- M-phase (P21/c) ZrO₂ (001) film with 6 layers of metal ions and vacuum on both sides, in-plane lattice relaxed, with areas as cut, bare: HSE06 on r²SCAN+rVV10 geometries (remark: not checked against measurements; the film left that phase as it relaxed, and what it became depends on the search; the k-mesh can miss a band edge) ionisation energy (mean of both faces) 9.03 eV, electron affinity referenced to the mean vacuum level of the two surfaces 3.28 eV, theoretical energy gap (counting any surface states) 5.75 eV
- platinum (111) surface with adsorbed BH, 1.29 nm² cell: rev-vdW-DF2 average formation energy per adsorbate with respect to BH₃ and H₂ gases, 0.8 adsorbates/nm² -2.34 eV, average formation energy per adsorbate with respect to BH₃ and H₂ gases, 2.3 adsorbates/nm² -2.31 eV, average formation energy per adsorbate with respect to BH₃ and H₂ gases, 4.7 adsorbates/nm² -2.23 eV, average formation energy per adsorbate with respect to BH₃ and H₂ gases, 7.0 adsorbates/nm² -2.16 eV, average formation energy per adsorbate with respect to BH₃ and H₂ gases, 9.3 adsorbates/nm² -2.05 eV, average formation energy per adsorbate with respect to BH₃ and H₂ gases, 11.7 adsorbates/nm² -1.94 eV
- amorphous In-Ga-Zn oxide (In:Ga:Zn = 4:1:1), O atom (bonded to 4 In; 2.66 Å from the defect) at an O vacancy holding one H (charge +1; as H on metal; the missing O was bonded to 4 In; nearest metals In at 2.0 Å, In at 2.1 Å, In at 2.2 Å, In at 2.8 Å and In at 3.7 Å): HSE06 on r²SCAN geometries (remark: such values missed their lab check; a learned potential made the glass) ¹⁷O quadrupole coupling constant (C_Q) -3.23 MHz
- a-InGaZnO₄, Ga atom (neighbours O at 1.88, 1.90 and 1.90 Å; H at 1.53 Å; nearest metal Ga at 3.20 Å; 1.53 Å from the defect) at an O vacancy holding one H (charge -1; as H on metal; the missing O was bonded to 1 In, 1 Ga and 1 Zn; nearest metals In at 1.9 Å, Ga at 2.1 Å, Zn at 2.1 Å, Ga at 2.8 Å and Ga at 3.2 Å): LAK ΔSCF on r²SCAN geometries (remark: not checked against measurements; a learned potential made the glass; it may ionize in a larger cell; metals trap two of the electrons, and in HSE06 such forms are almost never as stable as charge +1; without the cell's charged background, about 0.2 eV higher per unit of positive charge) Ga 2p core-level binding energy shift relative to the Ga average in the defect-free film -0.01 eV
- gas-phase reaction SiF3(OMe) → SiHF3 + HCHO: transition-state theory on CCSD(T)//PBE0-D3(BJ) (remark: not checked against measurements) lg(k∞/s⁻¹) at T = 200 °C -25.8, lg(k∞/s⁻¹) at T = 300 °C -19.0, lg(k∞/s⁻¹) at T = 400 °C -14.3
- reaction Co(cyclo[C(CHCH3)CHCHCHCH])(EtCp)* → Co(EtCp)* + cyclo[C(CHCH3)CHCHCHCH]* on Al/Co-terminated CoAl(110): RPBE//rev-vdW-DF2 (remark: no saddle, as the path falls straight to the products; the top lies below the separated reactants or products) activation energy along the proposed path, from the adsorbed reactant -0.47 eV
- dissociative electron capture by gaseous OsOF to give OsF⁻ and atomic oxygen: ωB97M-V//ωB97X-D3(BJ) (remark: not checked against measurements) thermodynamic energy threshold E_thr at 0 K 4.29 eV
- YPt₂Sn (P6₃/mmc), r2SCAN structure: r²SCAN with spin–orbit coupling + Boltzmann transport with a constant mean free path (remark: the same calculation in r2SCAN missed its lab check; so anisotropic that a polycrystal's value can lie far from the mean) ordinary Hall coefficient R0 at 295 K in a weak field parallel to a (negative for electron-like carriers) 2.44 ×10⁻¹⁰ m³/C, ordinary weak-field Hall coefficient at 295 K with the field along the c axis (negative for electron-like carriers) 5.05 ×10⁻¹⁰ m³/C, orientation-averaged normal Hall coefficient at 295 K (low field, negative for n-type conduction) 3.31 ×10⁻¹⁰ m³/C
- clean Ru(0001), O atom (in CHO2; bonded to H and C) of reacted HCOOH (split into CHO2 (on Ru) and H (on Ru)), coverage 0.99 per nm²: r²SCAN ΔSCF on r²SCAN+rVV10 geometries (remark: not checked against measurements; other products may be lower) ΔBE(O 1s) vs. O bonded to H and C in HCOOH(g), bare-surface work function added -2.49 eV, initial-state part of the O 1s shift (relative to O bonded to H and C in gaseous HCOOH, after adding the adsorbate-free surface's work function) 0.53 eV, final-state (screening) part of the O 1s shift (relative to O bonded to H and C in gaseous HCOOH, after adding the adsorbate-free surface's work function) -3.02 eV
- alpha-Al₂O₃, interstitial Ti atom: hybrid DFT (HSE06) nearest-neighbour distance dNN of Ti (neighbour: O), charge +2 2.02 Å, nearest-neighbour distance dNN of Ti (neighbour: O), charge +1 2.07 Å, nearest-neighbour distance dNN of Ti (neighbour: O), charge 0 2.14 Å
- surface reaction CH₃C(CH₃)N(a) → CH₃C(CH₂)N(a) + H(a) on the N termination of ε-TaN(101̄1): RPBE//rev-vdW-DF2 (remark: not checked against measurements) energy of reaction with all species adsorbed separately -0.67 eV
- Si(NHSiH₃)₂(NH₂)-NH₂ + H₃O⁺ acid hydrolysis reaction in water (Si–N cleavage, silicon nitride cluster model), 3 further explicit waters, etchant at 1 mol/L, associative path: r²SCAN-D4/SMD//B3LYP-D4 (remark: this method missed its lab check; in ωB97M-V/SMD it lies below a neighboring minimum, so is no barrier from that side) G_rel of the 2nd TS (H transfer, 25 °C, reference: reactants at infinite separation) -15.7 kJ/mol
- clean Co(0001), reaction [C4H9S]* + Ru(EtCp)2 → EtCp* + [C4H9S]Ru(EtCp) (Ru(EtCp)2 = bis(ethylcyclopentadienyl)ruthenium) at a full inhibitor layer of butanethiol (bound by BuSH → C4H9S* + ½ H2; 6.1 per nm²), 1.47 nm² cell, gas at 10 Pa: transition-state theory on optB88-vdW//r²SCAN+rVV10 (remark: not checked against measurements; a structure isn't fully relaxed; a surface atom is drawn up, over an unknown barrier; an inhibitor lifts off the surface, over an unknown barrier; from a constrained structure, not a true saddle; the final products' energy is unknown; with estimated vibrations) log10(r_net / s⁻¹) per site at 150 °C, competing reactions neglected -74.7, log10(r_net / s⁻¹) per site at 250 °C, competing reactions neglected -60.7, log10(r_net / s⁻¹) per site at 350 °C, competing reactions neglected -51.1
- CNH on Si-terminated NbSi₂(101̄2): r²SCAN+rVV10//rev-vdW-DF2 (remark: the same calculation in rev-vdW-DF2 missed its lab check) formation energy taking CH₄(g), NH₃(g) and H₂(g) as reference states 1.41 eV
- gaseous Mo(MeCp)⁻, septet, anion of: (methylcyclopentadienyl)molybdenum: ωB97X-D3(BJ) Hirshfeld charge on Mo -0.41 e, sum of Hirshfeld atomic charges over the MeCp ligand -0.59 e, integrated spin density on the Mo atom (Hirshfeld partitioning) 5.54, Hirshfeld ρ_spin(MeCp) 0.46
- Si substituting for Ni at the metastable form of the coincidence interface of Si-terminated NiSi2(111) with N-terminated TiN(111), one antisite atom per 0.88 nm², matched at 7:12 surface cells, rotated by 10.9°, TiN strained by -2.8% and -2.8%: DFT (PBEsol) (remark: the same calculation in r2SCAN missed its lab check; an idealized interface, with no sites tried inside the TiN; the clean interface may be only metastable; the conductor would break within itself first; the fracture surfaces are metastable) change in work of separation per antisite atom from the Rice–Wang model, antisite on the TiN fracture surface, negative for embrittlement -1.23 eV